Simulation summary

At the r²SCAN level, a neutral Al vacancy (site 1 of 9) in PtNiAl3 (space group P3m1) (45-atom cell, from the pure elements) shows a formation energy of 3.5 eV.

According to r2SCAN+SOC, neutral In_Pd (site 4 of 4) in Mg2Pd9In (space group #123) (24-atom cell, from the pure elements) (remark: doubtful: it includes the strain energy of another functional's geometry) has a formation energy of -1.0 eV.

At the HSE level, neutral Rb_Ag in Rb2AgCrCl6 (space group #225) (40-atom cell, from the pure elements) (remark: doubtful: it includes the strain energy of another functional's geometry) shows a formation energy of -2.1 eV.

According to r²SCAN, neutral Va_O in Rb2Sn2O3 (space group #166) (28-atom cell, from the pure elements) has a formation energy of 4.3 eV.